DFT results

| Formula | Symmetry | Case | Theory | Result |
|---|---|---|---|---|
| CdZnS2 | P-4m2 | - | DD-RSH-CAM with spin-orbit coupling | theoretical band gap 3.1 eV |
| double perovskite Sr$_2$YTaO$_6$ | - | - | DFT (r2SCAN) | magnetization M 0.0 μB per atom |
| B3 CaSe | - | - | r2SCAN+rVV10 | maximum thickness-extensional electromechanical coupling k_t² 4.3 %; piezoelectric charge coefficient d$_{33}$ along the direction of its maximum 17.31 pC/N; maximum longitudinal piezoelectric stress coefficient 0.34 C m⁻²; highest e$_{31}$,f of a substrate-clamped film 0.38 C m⁻²; largest g$_{33}$ over all crystal orientations 281.8 mV m/N; (e$_{31}$,f²/ε)_max 2.6 GPa |
| Cd$_2$ZnSe$_2$S | Imm2, #44 | - | TASK | theoretical TASK band gap indirectness (E$_{dir}$ − E$_g$) 0.00 eV |
| K$_2$MnV$_2$O$_7$ | P$\bar{4}$2$_1$m, #113 | - | r2SCAN+U | theoretical E$_g$^dir 2.46 eV |
| AgGaGeO$_4$ | R3c, #161 | - | DFT (r2SCAN) | magnetization M 0.0 μB per atom |
| Ag$_2$HgSnSe$_2$S$_2$ | C2, #5 | - | hybrid DFT (HSE06) | theoretical band gap 0.7 eV |
| Zn2TeSe | R3m | (11-20) surface | r2SCAN+rVV10 | ionization potential 5.5 eV |
| Na2PdP | Cmcm | (100) surface | DFT-PBEsol | surface energy per unit area 0.4 J m⁻² |
| Ba$_2$CaWO$_6$ | I4/m, #87 | - | DFT (r2SCAN) | r2SCAN-BTE κ$_l$ ∥ a at room temperature 1.36 W/mK; phonon thermal conductivity along b at room temperature from r²SCAN Boltzmann transport calculations 1.36 W/mK; phonon thermal conductivity along the c axis at room temperature from r2SCAN Boltzmann transport calculations 1.42 W/mK; mean free path above which phonons carry half of the heat at room temperature (Boltzmann transport, r²SCAN) 1.6 nm; isotope-pure κ$_{ph}$ at room temperature, averaged over directions (BTE, r2SCAN) 1.39 W/mK; four-phonon (4ph) share of scattering among the phonons responsible for heat transport at room temperature from the Peierls–Boltzmann equation in r2SCAN 25.9 % |
| Mn$_2$VO$_5$ | Pnma, #62 | - | Meep, on r2SCAN+U with the gap of HSE06 | 365 nm extinction ratio as a wire-grid polarizer 6.8 dB; wire-grid polarizer transmittance at 365 nm 84 % |
| olivine-type LiScSiO$_4$ | - | - | DFT (r2SCAN) | crystallographic density D$_x$ 3.20 g/cm^3; energy above the convex hull of competing phases -14 meV per atom; cohesive energy 6.32 eV atom⁻¹ |
| Ge5Te6 | R-3m | - | vdW-DF-cx | magnetization M 0.0 μB per atom |
| Rb2As3 | Fmmm | - | hybrid DFT (HSE06) | magnetization M 0.0 μB per atom |
| Ti$_3$Ge | I$\bar{4}$, #82 | - | Meep, on r2SCAN | 365 nm extinction ratio as a wire-grid polarizer 30.5 dB; wire-grid polarizer transmittance at 365 nm 65 % |
| CaLaFeVO6 | Pc | - | DFT (r2SCAN) | ⟨σ$_{abs}$⟩/V over the 400–700 nm band for a small sphere in H₂O 3.2 μm² per μm³ |
| Zn2Si3O8 | P4332 | - | G0W0@r2SCAN, with spin-orbit coupling where it matters, averaged at 300 K, over all directions | G₀W₀ mean hole effective mass m$_h$* 3.04 m_e |
| TaNi$_5$Zn$_2$ | P4/mmm, #123 | - | DFT (r2SCAN) | magnetization M 0.0 μB per atom |
| Fe$_2$Al$_3$ | I4/mmm, #139 | - | DFT (r2SCAN) | volume per atom 12 Å³/atom |
| Bi$_8$Te$_3$ | R$\bar{3}$m, #166 | - | r2SCAN+D4 | ⟨ε$_2$^inter⟩ (λ = 800–2500 nm) 36.8 |
| NbO(AsO$_4$) | Cc, #9 | - | DD-r2SCANH with spin-orbit coupling | theoretical band gap 6.2 eV |
| Ca$_4$PdO$_6$ | R$\bar{3}$c, #167 | - | AMSET without the carriers' screening of phonons (r2SCAN's bands fitted to HSE06's, with spin-orbit coupling) | Fröhlich scattering fraction for holes in the impurity-free crystal at 900 K 98 %; p-type power factor anisotropy at 900 K (AMSET, best-axis peak over worst-axis value at the same doping) 1.2; (S²σ)_max for hole doping along the highest-PF axis (AMSET, T = 900 K) 1.6 μW/(cm K²); p-type conductivity at p = 10¹⁹ cm⁻³ and 900 K (AMSET) 0.00 S/cm; μ$_h$ (p = 10¹⁹ cm⁻³, 900 K, AMSET) 0.0 cm² V⁻¹ s⁻¹ |
| ZnBeTe$_2$ | P$\bar{4}$m2, #115 | - | r2SCAN with spin-orbit coupling | electronic band gap E$_g$ at the r²SCAN+SOC level 1.60 eV |
| CaPtF$_6$ | R$\bar{3}$, #148 | - | r2SCAN+rVV10 | magnetization M 0.0 μB per atom |
| MgGa$_2$Se$_2$S$_2$ | R$\bar{3}$m, #166 | - | a learned potential, harmonic, on a structure that the potential relaxed and DFT didn't | lowest zone-center optical phonon frequency (MLIP, imaginary shown as negative) 38 cm-1; ω$_{max}$(Γ) (MLIP, no LO-TO splitting) 469 cm-1; minimum phonon frequency over cell-doubling q-points with a machine-learned interatomic potential (negative values denote imaginary frequencies) 17 cm-1; most negative phonon frequency (MLIP, 0 if no imaginary modes) 0 cm-1; MLIP maximum phonon frequency 475 cm-1; MLIP-predicted mean phonon wavenumber 205 cm-1 |
| (101) Pd$_3$Au$_2$H surface | Imm2, #44 | - | DFT (r2SCAN) | surface energy per unit area 1.1 J m⁻² |
| Hf2CBi | P63/mmc | - | DFT (r2SCAN) | shear modulus G 56 GPa; elastic modulus 147 GPa |
| Cd$_2$GeTe$_4$ | I$\bar{4}$, #82 | - | r2SCAN+rVV10 | crystallographic density D$_x$ 5.84 g/cm^3; energy above the convex hull of competing phases 5 meV per atom; cohesive energy 2.70 eV atom⁻¹ |
| Hf$_2$ON | R$\bar{3}$m, #166 | - | optB86b-vdW | volume per atom 12 Å³/atom |
| Y2CrO6 | I-42m | - | r2SCAN+U | crystallographic density D$_x$ 4.45 g/cm^3; energy above the convex hull of competing phases 8 meV per atom |
| A15 Nb3Sn | Pm-3n | - | DFT (r2SCAN) | plasma frequency anisotropy ω$_p$,mid/ω$_p$,max along the principal axes 1; α$_{sol}$ (flat surface) 40 %; visible light transmission (VLT) at 10 nm film thickness 19 %; plasmonic quality factor −ε$_1$/ε$_2$ at 633 nm 0.00; optical reflectance for 633 nm light 58 %; reflectivity difference ΔR between polarisations at λ = 633 nm 0 points |
| CuInCl$_4$ | P$\bar{4}$2c, #112 | - | hybrid DFT (HSE06) | theoretical E$_g$^dir 2.87 eV |